Computed values

an O vacancy with added 2 F near the interface of amorphous HfO2 on amorphous SiO2, 2.0 Å into the amorphous HfO2 from interface 1
functional: r²SCAN
remark: one site in one model; the defect moves or rebonds away from this site; a lower structure may be missing; not checked against measurements
binding energy (positive if bound) relative to 2 separate atoms of interstitial F 4.7 Å into the amorphous HfO2, Fermi level at the VBM of amorphous HfO2: 2.73 eV
F binding energy, positive when bound, referenced to 2 separate F_i 4.7 Å into a-HfO2, EF at mid-gap of a-HfO2: 2.17 eV